Calculated properties

We ran r2SCAN ΔSCF on r2SCAN+rVV10 geometries on a surface Zr atom (bonded to 6 O, and to S of the adsorbate; 1.6 Å below the adsorbate-free surface's top heavy atom) beside intact adsorbed EtSH on hydroxylated monoclinic ZrO₂ (-111) facet with 4.5 μ-OH groups per nm² (coverage 0.75 per nm²) (remark: its lab check passed, but had no case like this; at best metastable, as a reacted form is lower; less sure for a transition metal in a compound) and found that its core-level Zr 3d5/2 binding-energy shift (relative to the substrate's own line) is -0.26 eV, its initial-state part of the Zr 3d5/2 shift (relative to the substrate's own line) is -0.32 eV and its final-state (screening) part of the Zr 3d5/2 shift (relative to the substrate's own line) is 0.06 eV.